When a dangling bond of O3≡Si• type near the SiO₂/Si₀.₅Ge₀.₅(001) interface (Si₀.₅Ge₀.₅ strained to Si) (3.6 Å into the amorphous SiO2 from interface 2, total charge 0, reaction: Si-F + H2O → Si-OH + HF) is calculated with RPBE (remark: one path at one site in one model; the products have a lower arrangement; not checked against measurements), the E_FS relative to isolated neutral passivated site + H₂O(g) is 1.10 eV.

When Mg on Hf's site next to a vacancy of O in HfO2 (Pca21) (charge -1, spin 1/2, on the O site with 3 Hf at a mean 2.10 Å, about C1 symmetry, nucleus: Mg with 6 O at 2.10 to 2.47 Å, part of the defect, 3.95 Å from the atom with the most spin) is calculated with HSE06 (remark: the electron may be partly the host's own; the isotropic part lacks core polarization), the ²⁵Mg principal hyperfine coupling constant of smallest magnitude is -12.2 MHz, the principal value of A(²⁵Mg) with the second-largest magnitude is -12.2 MHz and the largest-magnitude ²⁵Mg A-tensor eigenvalue is -14.9 MHz.

When an O atom (bonded to C and Hf) of intact adsorbed Hf(OEt)4 on pristine Ru(0001) (surface concentration Γ = 0.63 nm⁻²) is calculated with PBEsol ΔSCF on r2SCAN+rVV10 geometries (remark: its lab check passed, but had no case like this), the O 1s core-level binding energy relative to E_F (calibrated against one experimental peak) is 531.23 eV.

When the reaction Al(CH3CH(CH2)CH3)2(dmap)* → Al(CH3CH(CH2)CH3)2* + dmap* on Al-terminated Ni2Al3(10-11) (dmap: 1-dimethylamino-2-propoxide) is calculated with harmonic transition-state theory on rev-vdW-DF2 (remark: this method missed its lab check on barriers), the log10(k_f/s⁻¹) at 200 °C is 6.7, the log10(k_f/s⁻¹) at 300 °C is 7.9, the log10(k_f/s⁻¹) at 400 °C is 8.7, the log₁₀(k_−1/s⁻¹), reverse step, per site with θ = 1 for each reacting adsorbate, T = 300 °C is 4.3 and the base-10 logarithm of the reactive sticking coefficient at 300 °C is 0.0.